Computed values

PBEsol gives orthorhombic LuScIn$_2$N$_4$ [Cmmm] a formation energy of -0.9 eV/atom. HSE06 gives monoclinic CuBi$_2$VO$_6$ [C2/m] (remark: doubtful: a missing or small moment may come from starting with too little spin, or none) a volume of 13 Å³/atom. TM predicts that rhombohedral GeSiCSn [R3m] has a volume of 18 Å³/atom. SOGGA11 gives Ba2SrS3 [Immm] a hole mass (harmonic mean over directions) of 0.657 m_e. PBEsol+SOC predicts that GdFe2 [F-43m] has a density of states within about 0.2 eV of the Fermi level of 1.096 states/eV per atom, a largest spin moment on one atom of 6.951 μB and a largest orbital moment on one atom, in size of 0.036 μB. RS-DDH gives monoclinic Al$_4$TiO$_8$ [C2/m] a computed smallest direct gap of 5.290 eV. SevenNet-0 (machine-learned potential) gives hR24-WB$_3$ a lowest optical phonon at the zone centre (negative if imaginary) of 121.7 cm⁻¹. r2SCAN+rVV10 predicts that orthorhombic Co$_3$NiCu$_2$In$_2$ [Fmmm] (remark: doubtful: it relaxed to a cell whose proportions differ from the given one's by over 8%) has a density of states within about 0.4 eV of the Fermi level of 0.545 states/eV per atom, a spin polarisation near the Fermi level of -36.47 %, a largest spin moment on one atom of 1.769 μB and an energy of mixing from Ni2CuIn and Co2CuIn in the P4/mmm structure of 16.60 meV/atom.